Mn2Cr3GaS8 [R-3m], neutral chromium-on-manganese antisite defect, pure-element reservoirs, 28-atom supercell by BLYP (remark: doubtful: it includes the strain energy of another functional's geometry) → formation energy 0.67 eV
Cd2HgZnTe4 [Pmm2], neutral vacancy on the cadmium sublattice, pure-element reservoirs, 32-atom supercell by DFT-HSE06 (remark: doubtful: it includes the strain energy of another functional's geometry) → formation energy 2.93 eV
TaW2MoSe8 [P-6m2], neutral vacancy on the tungsten sublattice, pure-element reservoirs, 36-atom supercell by rVV10 → formation energy 4.17 eV
Fr3LuF6 [I4/m], neutral vacancy on the fluorine sublattice (4-fold site), pure-element reservoirs, 30-atom supercell by r²SCAN+D3(BJ) (remark: doubtful: it includes the strain energy of another functional's geometry) → formation energy 6.54 eV
Sr3Pt4Ga7 [P-1], neutral Pt vacancy (5-fold site), 28-atom cell, from the pure elements by DFT-PBEsol → formation energy 2.19 eV
MgTaRu2 [Fm-3m], neutral Mg-on-Ta antisite, 32-atom cell, from the pure elements by SevenNet-0 (machine-learned potential) → formation energy 0.84 eV
TlGaO2 [Ima2], neutral interstitial gallium, pure-element reservoirs, 32-atom supercell by r²SCAN+rVV10 → formation energy 2.96 eV
SnSi2Ge3 [Pm], neutral interstitial oxygen, pure-element reservoirs, 24-atom supercell by MACE-MPA-0 (machine-learned potential) → formation energy -2.40 eV